Calculated properties

When the (010) surface of Ni3Pd11Sb2 (Pmmn) is calculated with r²SCAN, the E_surf is 1.49 J m-2.

When a (210) slab of cubic potassium magnesium hydride (#221) is calculated with r²SCAN, the E_surf is 0.59 J m-2.

We ran r²SCAN on a (110) slab of cubic scandium palladium arsenide (ScPdAs) (#216) and found that its E_surf is 1.44 J m-2.

When a (010) slab of orthorhombic zirconium oxide (Zr3O) (#74) is calculated with r²SCAN, the E_surf is 2.11 J m-2.

When a (110) slab of tetragonal AgCuZnGeTe4 (#82) is calculated with r2SCAN+rVV10 (remark: perhaps lowered by a distortion), the E_surf is 0.48 J m-2.

We ran r²SCAN on the (101) surface of Ca2SiO4 (Pbam) and found that its E_surf is 0.24 J m-2.

When the (11-20) surface of ScTiFe3Si (P63mc) is calculated with r²SCAN, the E_surf is 2.29 J m-2.

When a (10-17) slab of rhombohedral Sb4Te2S (#166) is calculated with r2SCAN+rVV10 (remark: perhaps lowered by a distortion), the E_surf is 0.45 J m-2.

When a (001) slab of orthorhombic Mn11As4Te5 (#67) is calculated with r2SCAN+rVV10, the E_surf is 0.43 J m-2.

When a (010) slab of monoclinic ordered Th5Hf2.5Ti0.5O16 (#3) is calculated with r²SCAN, the E_surf is 1.30 J m-2.

We ran r²SCAN on the (001) surface of MgCo2Ge2 (I4/mmm) (no spin) and found that its E_surf is 0.90 J m-2.

We ran r²SCAN on a (101) slab of jarandolite (CaB3O4(OH)3) and found that its E_surf is 0.61 J m-2.

When the (20-21) surface of LuRu3B2 (P6/mmm) is calculated with r²SCAN, the E_surf is 2.37 J m-2.

We ran r²SCAN on a (010) slab of orthorhombic lanthanum tantalum oxynitride (#33) and found that its E_surf is 1.44 J m-2.

When a (11-26) slab of trigonal W3As4Se12 (#157) is calculated with r2SCAN+rVV10 (remark: may be polar), the E_surf is 0.53 J m-2.

We ran r²SCAN on a (101) slab of monoclinic Be23Si5N22 (#6) (remark: may be polar) and found that its E_surf is 2.17 J m-2.

We ran r²SCAN on the (110) surface of Sc2MnFeRu2 (Ama2) and found that its E_surf is 2.00 J m-2.

When the (11-20) surface of YFe3Si2 (P6/mmm) is calculated with r²SCAN, the E_surf is 2.07 J m-2.

We ran r²SCAN on a (100) slab of orthorhombic titanium technetium oxide (Ti2TcO6) (#44) and found that its E_surf is 0.88 J m-2.

When a (11-1) slab of monoclinic lithium manganese oxide (LiMn6O12) (#10) is calculated with r²SCAN, the E_surf is 0.91 J m-2.

When a (11-23) slab of rhombohedral bismuth niobium rhenium oxide (BiNbReO6) (#146) is calculated with r²SCAN, the E_surf is 0.72 J m-2.

We ran r2SCAN+rVV10 on a (10-13) slab of hexagonal Sr-Cd-Sn compound SrCdSn (#186) and found that its E_surf is 0.90 J m-2.

We ran r²SCAN on a (10-10) slab of trigonal Ni-Pd compound Ni2Pd3 (#164) and found that its E_surf is 1.70 J m-2.

We ran r²SCAN on a (110) slab of orthorhombic Hf-Zn compound HfZn3 (#63) and found that its E_surf is 1.26 J m-2.